At the PBEsol+D4 level, rhombohedral KInO2 (#166) (using the KLuO2 cell parameters) (remark: without LO-TO splitting) shows a top zone-centre optical mode of 452 cm-1.

According to r²SCAN, orthorhombic NbVPd8 (#65) (remark: without LO-TO splitting) has a top zone-centre optical mode of 251 cm-1.

According to MACE-MPA-0 (machine-learned potential), SrCu4P2 (R-3m) (on the lattice of BaCu4P2) (remark: without LO-TO splitting) has a top zone-centre optical mode of 236 cm-1.

According to r²SCAN, triclinic ZnGa2STe2Se (#1) (biaxially strained by +1.6% in the (100) plane, cell otherwise fixed) (remark: without LO-TO splitting) has a top zone-centre optical mode of 308 cm-1.